Ag3F8Ir (C2) was studied in r2SCAN, where its volume dependence of the magnetic moment, ∂ln m/∂ln V equals 0.22 and its bulk modulus of elasticity equals 28.1 GPa.
Within r2SCAN, Au2P2Pb (Cmcm) is found to have an Au 5d orbital occupancy per atom of 9.5, a gold 5d band centre (filled states only, Fermi level at zero) of -5.01 eV, a Pb 6s orbital occupancy per atom of 1.9, a lead 6s band centre (filled states only, Fermi level at zero) of -8.32 eV, a Pb 6p orbital occupancy per atom of 2.4 and a lead 6p band centre (filled states only, Fermi level at zero) of -2.78 eV.